Calculated properties

| Compound | Space group | System | Functional | Remark | Result |
|---|---|---|---|---|---|
| gaseous TeO | - | name: tellurium monoxide | binary-encounter-Bethe (BEB) theory on Hartree-Fock orbitals with an ωB97M-V threshold | this method missed its lab check | total electron ionization (EI) cross-section maximum 6.09 Å² |
| amorphous mixed oxide of indium, gallium and zinc in the atomic proportions 3:1:1 | - | Ga atom (with a share of the trapped electrons; neighbours O at 1.83, 1.86 and 1.86 Å; nearest metal In at 2.76 Å; 1.73 Å from the defect) at an O vacancy (charge 0; the missing O was bonded to 2 In and 1 Ga; nearest metals In at 1.6 Å, Ga at 1.7 Å, In at 2.2 Å, In at 3.1 Å and Zn at 3.5 Å) | r²SCAN ΔSCF | not checked against measurements; a learned potential made the glass | Ga 2p core-level shift (CLS) from the mean Ga binding energy in the pristine film -0.37 eV |
| CH3CNH_ads on platinum (111) | - | - | rev-vdW-DF2 | - | d_min(C–Pt), adsorbate C to surface Pt 1.98 Å; d_min(N–Pt), adsorbate N to surface Pt 2.04 Å; C–H bond length in the adsorbate 1.10 Å; C-C bond length of the adsorbed species 1.49 Å; C–N bond length in the adsorbate 1.29 Å; N–H bond length in the adsorbate 1.03 Å |
| Pd diffusion along the (10-11)[1-210] symmetric tilt grain boundary in hcp Ru | - | - | RPBE | the same calculation in r2SCAN missed its lab check | energy of the segregated solute minus that at its most stable site in bulk Ru -0.14 eV |
| free-standing (111) slab of polar orthorhombic (Pca21) HfO2 with 3 cation layers | - | bulk P along [001], 4 surface oxygen per face per 45 Å² cell replaced, each by 2 fluorine atoms | r²SCAN+rVV10 | not checked against measurements; includes the effect of the field from its faces' net charge; it may have no barrier to the lower form; only metastable | excess stress per surface in the direction of the 7.11 Å cell edge (positive values tensile) -0.49 N/m; excess stress per surface transverse to the 7.11 Å cell edge (positive values tensile) -0.22 N/m; excess shear stress per face along the 7.11 Å cell edge (absolute value) 0.14 N/m |
| C | Fd-3m | Au(C) defect, charge -2, spin 1/2, about Cs symmetry, nucleus: C with 3 C at 1.47 to 1.50 Å and 1 Au at 1.91 Å, 3.07 Å from the atom with the most spin, mean of 2 alike | DD-PBE0 on HSE06 geometries | - | isotropic ¹³C hyperfine coupling constant 3.31 MHz; ¹³C anisotropic hyperfine parameter b (A∥ = a + 2b) 7.00 MHz; net unpaired spin inside the atomic Voronoi polyhedron 0.054 electrons |
| O/Ir(111) at θ = 1/4 ML, fcc hollow sites, (2×2) | - | band of the bend of CH bonded to two C and Ru (mixed with the C-C stretch of CH bonded to two C and Ru; the 4th highest in wavenumber of 7 such; one mode per cell) at the reacting site after the step RuCp2 → C10H9Ru* + H* (RuCp2 dissociates at a C-H bond of a ring), 1.0 nm² surface cell | PBEsol | such values missed their lab check in r2SCAN+rVV10; the product may have lower forms | harmonic vibrational frequency 1161 1/cm |
| gaseous c-C4HF7 | - | name: heptafluorocyclobutane | G0W0@ωB97X-D3(BJ)//ωB97X-D3(BJ) | - | binding energy of occupied level 7 counted down from the HOMO, degenerate levels counted once 17.2 eV; binding energy of occupied level 8 counted down from the HOMO, degenerate levels counted once 17.5 eV; binding energy of occupied level 9 counted down from the HOMO, degenerate levels counted once 18.6 eV; binding energy of occupied level 10 counted down from the HOMO, degenerate levels counted once 19.4 eV; binding energy of occupied level 11 counted down from the HOMO, degenerate levels counted once 20.0 eV |
| silicon-rich a-SiN:H ([H] = 13 at.%, cell composition Si52N56H16) | - | reaction Si-Si + NH3 → Si-NH2 + H-Si of one molecule with one Si-Si bond, at one 2.37 Å bond picked for a low product, with the attacked Si bonded to 3 N and 1 Si, and the leaving Si to 3 N and 1 Si at angles of 98°, 98° and 117° to the bond, with the molecule beside it, before it reacts | r²SCAN+rVV10 | the glass is a bond-switching model; other bonds change too | distance of the leaving Si from the Si under attack 2.37 Å; d(Si–N) between the attacked atom and the N from the molecule 2.75 Å; N(molecule)–H(transferred) distance 1.03 Å; Si(leaving)–H(transferred) distance 3.58 Å |
| clean m-ZrO2(-111) | - | ligand transfer O* + COF2 → O-COF* + F*, which hands F to a top Zr atom (originally bonded to 6 O), 1.33 nm² supercell | transition-state theory on RPBE//r²SCAN+rVV10 | not checked against measurements; a higher saddle may lie on the way; a lower path may exist; the ligand ends on another atom; the saddle covers only a later part of the step | lg(k/s⁻¹) at 150 °C, reactant already adsorbed 8.5; lg(k/s⁻¹) at 250 °C, reactant already adsorbed 9.2; lg(k/s⁻¹) at 350 °C, reactant already adsorbed 9.7 |
| amorphous mixed oxide of indium, gallium and zinc in the atomic proportions 5:1:3 | - | In atom (bonded to 6 O; 3.84 Å from the defect) at an O vacancy (charge 0; the missing O was bonded to 3 In and 1 Zn; nearest metals Zn at 1.7 Å, In at 2.0 Å, In at 2.2 Å, In at 2.8 Å and Zn at 3.0 Å) | r2SCAN | not checked against measurements; a learned potential made the glass; it may ionize in a larger cell; with the core hole its sign may differ | In 1s XPS binding energy shift (initial-state approximation) referenced to the mean of all In sites in the defect-free film -0.11 eV; initial-state In 1s core-level binding energy shift relative to the same atom in the defect-free structure -0.07 eV |
| AsH3 on an otherwise clean Ni(111) surface | - | adsorbed without dissociation, 1.20/nm² | vdW-DF2 | at best metastable, as a reacted form is lower in r2SCAN+rVV10 | d_min(As_ads-Ni_surf) 2.40 Å |